Task: estimate the PBEsol on r2SCAN geometries result for an extra Mo atom in amorphous GeS2 (Fermi level at mid-gap) (remark: not checked against measurements; a learned potential made the glass; no lower charge was tried; the guest binds to a flaw of the glass in some cells).
Answer: energetically favoured charge state 0.00 e

Task: estimate the HSE06 on r2SCAN geometries result for a Ga atom (bonded to 4 O at 1.82 to 1.86 Å) in indium gallium oxide (amorphous, 1 In per 1 Ga) (quenched structure 7, no defects) (remark: such values missed their lab check; a learned potential made the glass).
Answer: nuclear quadrupole coupling constant C_Q of ⁷¹Ga -12.1 MHz

Q: What does r2SCAN on HSE06 geometries give for the (F_O–Hf_Al) defect complex in α-alumina (charge +1, spin 1/2, about C1 symmetry, nucleus: Hf with 5 O at 1.99 to 2.12 Å and 1 F at 2.10 Å, part of the defect and with the most spin)?
A: The ∫(ρ↑ − ρ↓) dV over the atom's Voronoi cell is 0.523 electrons.

Q: What does r2SCAN give for an O atom (bonded to 2 In and 2 Zn; 2.73 Å from the defect) at an O vacancy holding one H (charge -1; as H on metal; the missing O was bonded to 1 In, 1 Ga and 1 Zn; nearest metals Ga at 1.5 Å, Zn at 1.7 Å, In at 2.3 Å, Zn at 3.0 Å and Zn at 3.3 Å) in amorphous InGaZnO4 of low density (5.24 g/cm³) (remark: not checked against measurements; a learned potential made the glass; it may ionize in a larger cell; metals trap two of the electrons, and in HSE06 such forms are almost never as stable as charge +1; without the cell's charged background, about 0.2 eV higher per unit of positive charge; with the core hole its sign may differ)?
A: The initial-state ΔBE(O 1s) vs. the O mean in the defect-free film is -0.12 eV and the change in the atom's initial-state O 1s binding energy on introducing the defect is 0.09 eV.

Q: What does PBEsol give for the band of the C-H stretch of CH3 bonded to N (the lower in wavenumber of 2 such; 2 modes per cell) at the reacting site after the step SiMe3* → SiMe2* + Me* (earlier: SiMe3(NMe2) dissociates at its bond to NMe2) on bare Ir(111) (1.0 nm² cell) (remark: such values missed their lab check in r2SCAN+rVV10; the product may have lower forms)?
A: The mean harmonic wavenumber weighted by IR intensity is 2690 cm⁻¹.

Task: estimate the r2SCAN with HSE06 band edges result for B_Al in ordered Ga0.25Al0.75P [P-43m, cubic] (ordered alloy, elemental reference states for all atomic chemical potentials) (remark: not checked against measurements).
Answer: formation energy ΔEf with the Fermi level at the center of the bandgap 1.91 eV and most stable charge state with the Fermi level at midgap 0.00 e

Q: What does r2SCAN give for an O atom (bonded to 4 Zn at 1.90 to 2.27 Å) in amorphous indium gallium zinc oxide with an atomic ratio of In:Ga:Zn = 1:1:4 (quenched structure 5, no defects) (remark: such values missed their lab check; a learned potential made the glass)?
A: The ¹⁷O quadrupolar coupling constant C_Q is -2.08 MHz and the EFG tensor asymmetry is 0.60.

Q: What does HSE06 on r2SCAN geometries give for a Zn atom (bonded to 4 O; to 5 O without the defect; 3.22 Å from the defect) at an O vacancy (charge 0; the missing O was bonded to 1 Ga and 3 Zn; nearest metals Zn at 1.4 Å, Zn at 1.8 Å, Zn at 1.8 Å, Ga at 3.2 Å and Zn at 3.2 Å) in gallium zinc oxide (amorphous, 1 Ga per 2 Zn) (remark: such values missed their lab check; a learned potential made the glass; includes a lasting rearrangement of the glass)?
A: The ⁶⁷Zn NMR quadrupolar coupling parameter C_Q is 38.0 MHz.

Q: What does r2SCAN+rVV10 give for lanthanum-doped HfO2 in the polar Pca2_1 phase, La on 12.5% of cation sites with compensating V_O on 3.12% of O sites ((001) layer under equibiaxial strain of -2%, one Hf28La4O62 special quasi-random cell, domain-wall-free switching through Pbcm with oxygen displaced across the cation layers) (remark: the polar phase is strongly distorted)?
A: The mean anion shift relative to the cation sublattice is 0.847 angstrom and the path-averaged dynamical charge of the anion is -1.99 e.

Q: What does HSE06 on r2SCAN geometries give for an H atom (neighbours Zn at 1.87 Å (which has 3 O), In at 1.92 Å (5 O), Zn at 1.93 Å (4 O); nearest O at 2.52 and 2.63 Å) at interstitial H (charge -1; as H on metal; nearest metals Zn at 1.9 Å, In at 1.9 Å, Zn at 1.9 Å, Zn at 3.2 Å and Zn at 3.2 Å) in amorphous In-Zn oxide (In:Zn = 1:2) (remark: such values missed their lab check, which had only other elements; a learned potential made the glass; usually not the lowest form at this charge; includes a lasting rearrangement of the glass; the sign means little, as η is near 1)?
A: The NQCC C_Q for ²H is 0.032 MHz and the EFG tensor asymmetry is 0.95.

Q: What does LAK on r2SCAN geometries give for 3C-SiC (space group F-43m) with 1.56% of the Si atoms replaced by Tl (7.6×10²⁰ cm⁻³) (neutral dopants on a regular lattice, r2SCAN cell of the dopant-free crystal, SOC off) (remark: not checked against measurements)?
A: The doping-induced conduction band edge shift (aligned at the host cores) is 0.067 eV, the spectral weight retained by the conduction band edge is 97 %, the thallium character of the conduction band edge is 1.4 % and the conduction band edge spin splitting (minority minus majority) is 0.001 eV.

Q: What does ωB97X-D3(BJ) give for gaseous Cu(OH)(iPr-amd)⁺ (triplet, cation of: (N,N'-diisopropylacetamidinato)(hydroxo)copper)?
A: The stockholder (Hirshfeld) charge on Cu is 0.61 e, the charge on the hydroxy group from Hirshfeld population analysis is -0.22 e, the Hirshfeld charge on the N,N'-diisopropylacetamidinato ligand is 0.61 e, the Hirshfeld atomic spin population of copper is 0.60, the Hirshfeld fragment spin population ρ_spin of the hydroxo ligand is 0.32 and the Hirshfeld spin population on the N,N'-diisopropylacetamidinato ligand is 1.09.

Q: What does PBEsol on HSE06 geometries give for an O vacancy with added S (charge +2; 0.7 Å into the amorphous InGaZnO4 from the interface; nearest its centre are S at 0.0 Å, O at 1.7 Å and In at 2.4 Å) in a stack of amorphous Al2O3/amorphous InGaZnO4 heterostructure (remark: atoms' shifts narrowly missed their lab check; one small model of the interface; includes a wider rearrangement of the stack; atoms move off their sites)?
A: The defect-induced initial-state ΔEB(Al 2p) for one atom at a distance of 2.9 Å from the defect center is 0.51 eV, the defect-induced O 1s XPS binding energy shift in the initial-state approximation for the one atom of the lower-valued of 2 types located 3.1 Å from the center of the defect is -0.10 eV, the defect-induced O 1s XPS binding energy shift in the initial-state approximation for the one atom of the higher-valued of 2 types located 3.1 Å from the center of the defect is 0.36 eV, the defect-induced O 1s XPS binding energy shift in the initial-state approximation for the one atom of the lower-valued of 2 types located 3.2 Å from the center of the defect is -0.32 eV, the defect-induced O 1s XPS binding energy shift in the initial-state approximation for the one atom of the higher-valued of 2 types located 3.2 Å from the center of the defect is 0.43 eV and the defect-induced initial-state ΔEB(In 3d) for one atom at a distance of 3.3 Å from the defect center is 0.13 eV.

Task: estimate the ωB97M-V/SMD//B3LYP-D4 with 12 explicit outer waters plus a DLPNO-CCSD(T) correction found without them result for the ligand exchange reaction [In(H2O)6]³⁺ + CN⁻ → [In(CN)(H2O)5]²⁺ + H2O in water (ligand, in any protonation state: cyanide) (remark: the same calculation in ωB97M-V/SMD missed its lab check; the method's mean absolute error on like measurements is 2.3 log units).
Answer: log10 of the association constant at 25 °C 10.4

Task: estimate the RPBE on r2SCAN geometries result for vacancy-mediated migration of vanadium in nickel monoaluminide [Pm-3m, cubic] (Ni-site substitutional–vacancy pair, vacancy also on the Ni site) (remark: not checked against measurements).
Answer: solute–vacancy binding enthalpy at 0 K (positive when the pair is bound) 0.11 eV

Q: What does rev-vdW-DF2 give for the band of the antisymmetric C-H stretch of CH3 bonded to Si (4 modes per cell) at the reacting site after the step SiMe3Cl → SiMe3* + Cl* on uncovered TiN(100) (lateral cell size 1.2 nm²) (remark: not checked against measurements; the product may have lower forms)?
A: The per-cell infrared absorption intensity for light polarized normal to the surface is 5.7 km/mol.

Task: estimate the HISS result for interstitial hydrogen in amorphous tin zinc oxide (Sn:Zn = 1:1) (155-atom supercell, sample 3) (remark: a learned potential made the glass; the activation energy is too high, to judge by measurements on In-Ga-Zn oxides).
Answer: long-range migration barrier from the lowest-energy site, charge state +1 1.32 eV

Task: estimate the HSE06 on r2SCAN+rVV10 geometries result for HfO2:(Ba,Ta) in the polar Pca2₁ phase, on 3.12% and 6.25% of cation sites respectively (stress-free cell, one SQS of composition Hf29Ta2BaO64, uniform +P to -P reversal, polar ↔ spacer layers) (remark: not checked against measurements; may be too low, as this method's own top may lie elsewhere).
Answer: polarization switching barrier 30.5 meV per formula unit

Q: What does r2SCAN give for the (Cu_Zn–S_O) defect complex in zincite (zinc oxide) (lowest-energy structure taken separately for each charge) (remark: not checked against measurements)?
A: The lowest eigenvalue of the elastic dipole tensor in charge state +2, with the Fermi level at the VBM (positive for lattice expansion) is 15.3 eV, the middle eigenvalue of the elastic dipole tensor, charge state +2, EF at the valence band maximum (positive for lattice expansion) is 22.5 eV and the maximum principal elastic dipole, charge +2, EF − E_VBM = 0 (positive for expansion) is 23.9 eV.

Task: estimate the RPBE result for H diffusion along the (11-23)[1-100] symmetric tilt grain boundary in hcp Ru (remark: the same calculation in r2SCAN missed its lab check).
Answer: total activation energy for diffusion along [1-100] 0.27 eV, total activation energy for diffusion along [11-2-2] 0.48 eV, activation energy in the easiest direction minus the bulk value -0.23 eV and lowest grain-boundary diffusion activation energy relative to bulk, including the segregation energy -0.42 eV

Task: estimate the HSE06 result for Pd_Zr in ordered Hf0.5Zr0.5O2 [Cmmm, orthorhombic] (remark: less sure for a partly filled d or f shell; the host's gap may be too narrow).
Answer: charge-state transition level (2−/3−) referenced to the VBM 4.18 eV, charge-state transition level (2−/3−) under the CBM 1.18 eV, charge-state transition level (3−/4−) referenced to the VBM 4.60 eV and charge-state transition level (3−/4−) under the CBM 0.75 eV

Task: estimate the r2SCAN+rVV10 result for the reaction Sn-O-H* + SiH(NMe2)3 → Sn-O-SiH(NMe2)2* + HNMe2 (next cycle's ligand exchange; following O-H* + SnCl4 → O-SnCl3* + HCl and then O-SnCl3* + H2O → O-SnCl2(OH)* + HCl and then O-SnCl2(OH)* + H2O → O-SnCl(OH)2* + HCl and then O-SnCl(OH)2* + H2O → O-Sn(OH)3* + HCl; the grafted Sn is bonded to one O and one OH of the surface) on α-cristobalite SiO2(101) with 4.9 single silanols per nm² (1.63 nm² cell) (remark: the starting surface has a lower form).
Answer: pre-reaction HOMO level of the slab relative to E_vac -7.86 eV, energy of the slab's lowest unoccupied state relative to the vacuum level before reaction -2.91 eV and surface-normal dipole of the simulation cell at the TS minus that of the surface before reaction (positive outwards) 0.38 e Å

Task: estimate the r2SCAN result for InGaZnO4 (R3m) with B on 6.25% of the Zn sites (7.7×10²⁰ cm⁻³) (crystal with Ga and Zn in separate layers, periodic array of neutral dopants, at the undoped r2SCAN lattice, site symmetry m) (remark: not checked against measurements; another form is close in energy, and other methods may prefer it).
Answer: mean NN distance dNN of B 1.544 angstrom, length of the shortest bond to boron 1.532 angstrom, largest first-shell B–neighbor separation 1.551 angstrom, magnitude of the B off-centring from the lattice site 0.08 angstrom, mean nearest-neighbour distance at the substitution site in the pristine host 1.987 angstrom and mean lattice strain Δa/a on cell relaxation -0.235 %

Q: What does r2SCAN+rVV10 give for acetylacetone (enol) adsorbed on AlN(0001), with OH on three in four of the top Al atoms and H2O on the rest (non-dissociative adsorption, θ = 1.00 nm⁻²) (remark: the slab has an unscreened polarization field; the surface is metastable, as it has a lower form)?
A: The shortest H-bond distance r(H···O), surface-donated is 1.99 angstrom.